First-principles data

- InGaZnO4 (amorphous, low density, 4.75 g/cm³), Zn atom (bonded to 4 O at 1.91 to 2.23 Å), pristine structure from quench run 4: r²SCAN (remark: such values missed their lab check; a learned potential made the glass) quadrupole coupling C_Q of ⁶⁷Zn 38.1 MHz, field-gradient asymmetry η 0.30
- amorphous mixed oxide of indium, gallium and zinc in the atomic proportions 1:1:4, Zn atom (bonded to 5 O at 1.90 to 2.36 Å), pristine structure from quench run 2: HSE06 on r2SCAN geometries (remark: such values missed their lab check; a learned potential made the glass) quadrupole coupling C_Q of ⁶⁷Zn -28.1 MHz
- amorphous mixed oxide of indium, gallium and zinc in the atomic proportions 1:1:2, Zn atom (bonded to 5 O; 3.51 Å from the defect) at an O vacancy (charge +2; the missing O was bonded to 2 In and 2 Zn; nearest metals Zn at 2.0 Å, In at 2.4 Å, In at 2.4 Å, Zn at 3.0 Å and Ga at 3.4 Å): r²SCAN (remark: such values missed their lab check; a learned potential made the glass; includes a lasting rearrangement of the glass) quadrupole coupling C_Q of ⁶⁷Zn -20.7 MHz, field-gradient asymmetry η 0.88